Computed values

Calculations on hydrogen interstitial close to the amorphous Y2O3/amorphous SiO2 interface (1.3 Å into the amorphous SiO2 from interface 1, bonded to 1 O at charge +1, bonded to 1 Si at charge -1) with HISS (remark: one site in one model; includes a wider rearrangement of the stack; not converged with the cell's size; the same calculation in HSE06 missed its lab check) yield an ε(+1/-1) − E_VBM, a-Y2O3 of 3.69 eV.